First-principles data

We ran HSE06-D3(BJ)//r²SCAN+rVV10 on the reaction O-H* + HfCp(NMe2)3 → O-Hf(C5H5)(NMe2)2* + HNMe2 (HfCp(NMe2)3 = (cyclopentadienyl)tris(dimethylamido)hafnium) at a full inhibitor layer of acetic acid (bound by AcOH + OH* → C2H3O2* + H2O; 3.4 per nm²), less one molecule per cell, on non-crystalline SiO₂ with 4.1 surface OH groups per square nanometer (surface cell area 1.45 nm²) (remark: not checked against measurements; from a constrained structure, not a true saddle; one patch of a glass that a learned potential made; the slab has a lower form) and found that its transition-state energy (relative to the separated reactants) is -0.36 eV, its activation barrier (from the adsorbed state) is 0.61 eV and its shift of the transition-state energy by the inhibitor (inhibited less uninhibited surface, each at its best site) is 1.31 eV.
We ran harmonic transition-state theory on RPBE//rev-vdW-DF2 on the reaction AlH3Cl* → AlH3* + Cl* on Al-terminated γ-TiAl(110) (remark: a bond is so stretched that an adsorbate may be little more than its pieces; the saddle has no imaginary mode on a rigid slab) and found that its log10 of the forward rate constant in s⁻¹ (200 °C) is 4.4, its log10 of the forward rate constant in s⁻¹ (300 °C) is 5.9 and its log10 of the forward rate constant in s⁻¹ (400 °C) is 6.9.
We ran transition-state theory on rev-vdW-DF2//r²SCAN+rVV10 on the reaction Mo(CO)6 → Mo(CO)5* + CO* at a full inhibitor layer of butanethiol (bound by BuSH → C4H9S* + ½ H2; 5.9 per nm²) on Mo(110) (clean surface) (A = 1.54 nm², P = 10 Pa) (remark: not checked against measurements; a higher saddle may lie on the way; from a constrained structure, not a true saddle; other bonds change too; the inhibitors move aside, over an unknown barrier; the top may be a constrained point on the way into the layer; with estimated vibrations) and found that its log10 of the net rate per site in s⁻¹, ignoring competing reactions (150 °C) is -22.6, its log10 of the net rate per site in s⁻¹, ignoring competing reactions (250 °C) is -18.7 and its log10 of the net rate per site in s⁻¹, ignoring competing reactions (350 °C) is -16.0.
We ran HSE06 hybrid DFT on Li on In's site in zinc-blende InAs in F-43m (charge -2) and found that its on-site force constant of Li (in any direction) is 3.5 eV/Å².
When Si-H cleavage by OH⁻(aq) in SiH(SiH₃)₂-H (cluster model for Si) (2 added explicit waters, c(etchant) = 1 mol/L, along the associative path) is calculated with LC-ωPBE-D3(BJ)/SMD//B3LYP-D4 (remark: this method missed its lab check; the change with temperature is unreliable; rough, as its top isn't a saddle), the log10 of the Eyring rate per bond in s⁻¹ (80 °C, 1 mol/L of etchant) is 1.2.
When the gas-phase dissociation SnMe3(NH2)⁻ → SnMe3 + NH2⁻ is calculated with ωB97M-V//ωB97X-D3(BJ) (remark: not checked against measurements; the ion is at best metastable), the dissociation energy at 0 K is 2.03 eV.
We ran r²SCAN+rVV10 on r²SCAN geometries on interstitially incorporated Mg in amorphous Al₃O₃N (total charge +2, E_F halfway between the band edges, sample mean over cells with the metal at each cell's lowest-energy site) (remark: not checked against measurements; a learned potential made the glass; the glass settled further in some cells) and found that its solution energy (against bulk Mg) is -1.28 eV and its solution energy (against a free Mg atom) is -3.10 eV.
We ran HSE06//r²SCAN+rVV10 on the reaction O(surface) + 2 HF(g) → 2 F(surface) + H2O(g) on initially pristine α-MoO₃(010) after substitution of 2 F for each of 7.0 O atoms per nm² (1.29 nm² supercell) (remark: not checked against measurements; a rebuilt layer, which a real surface needn't reach; the slab may be too thin) and found that its mean reaction energy (from zero up to this coverage) is -0.44 eV and its mean reaction energy (from 5.4 per nm² up to this coverage) is -0.86 eV.
We ran RPBE on the TiC (B1) Σ17[001](410) STGB (remark: not checked against measurements) and found that its work of separation is 1.49 J/m².
When diffusion of the Si vacancy along the coincidence interface of Si-terminated CoSi2(111) with β-Si3N4(0001) (commensurate 4:1 interface supercell, rotated 0°, Si₃N₄ strained -1.2%/-1.2%) is calculated with r2SCAN meta-GGA (remark: this method missed its lab check; an idealized interface), the migration barrier (along [-101]) is 1.42 eV, the migration barrier (along [1-21]) is 1.42 eV, the migration barrier in the easiest direction minus the bulk's is -0.49 eV and the migration barrier in the easiest direction minus the bulk's, plus the segregation energy is -0.96 eV.
We ran r2SCAN meta-GGA on an O atom (bonded to 2 In and 2 Zn; 2.80 Å from the defect) at an O vacancy holding two H (charge 0; as two H on metals; the missing O was bonded to 2 In and 1 Zn; nearest metals In at 2.0 Å, In at 2.1 Å, Zn at 2.2 Å, Ga at 2.9 Å and Zn at 3.3 Å) in a-InGaZnO₄ cooled at a rate of 3 × 10¹² K/s (remark: such values missed their lab check; a learned potential made the glass) and found that its quadrupole coupling C_Q of ¹⁷O is -2.68 MHz and its field-gradient asymmetry η is 0.66.
We ran r2SCAN meta-GGA on wurtzite GaN with Mg on 25% of the cation sites and Ti on 25% of the cation sites (stress-free, one quasi-random Ga24Mg12Ti12N48 cell, single domain) (remark: the same calculation in r2SCAN+rVV10 missed its lab check) and found that its piezoelectric constant d33 is 8.0 pm/V, its piezoelectric constant d31 is -3.2 pm/V, its piezoelectric constant d15 is -2.4 pm/V and its piezoelectric constant d33,f of a clamped film (along c) is 5.16 pm/V.